Calculated properties

Crystal	Space group	System	Theory	Result	experiment
tetragonal lithium scandium oxide (LiScO<sub>2</sub>)	I4<sub>1</sub>/amd, no. 141	-	SevenNet-0+D3(BJ) (machine-learned potential)	volume 10.0 Å³ per atom	-
tetragonal LaTiO<sub>2</sub>S	P4/mmm, no. 123	P = 4 GPa	SevenNet-l3i5 (machine-learned potential)	volume 14.5 Å³ per atom	-
cubic Ti<sub>3</sub>AlN<sub>4</sub>	Pm-3m, no. 221	-	PET-OMat-S (machine-learned potential)	formation energy -1.56 eV per atom	-
Ga3Al3As5Sb	P3m1	-	DFT-LDA	shear modulus (Hill average) 40.55 GPa; Young's modulus (Hill average) 101.8 GPa; elastic constant C11 130.0 GPa; elastic constant C12 45.10 GPa; elastic constant C13 33.63 GPa; elastic constant C33 140.0 GPa	-
MgCd2Zn3Se6	P31m	+2.4% uniaxial strain along [1-100], other dimensions held	PBE+U	calculated band gap 1.34 eV	-
tetragonal MnFeAs	P4/nmm, no. 129	+1% (001) biaxial strain	GGA-PBEsol	density of states within about 0.4 eV of the Fermi level 0.746 states/eV per atom; largest spin moment on one atom 3.024 μB; energy relative to the unstrained cell 2.213 meV/atom; mean in-plane stress, positive in tension 2.282 GPa	unstrained MnFeAs (tetragonal, P4/nmm): ordered moment 3.6 μB (for Mn, 290 K)
tetragonal TeMoO<sub>6</sub>	P4/mbm, no. 127	-	GGA-PBEsol	volume 13.0 Å³ per atom	-
Ir3Pd	Pm-3m	-	PET-OMat-S (machine-learned potential)	formation energy 0.17 eV per atom	-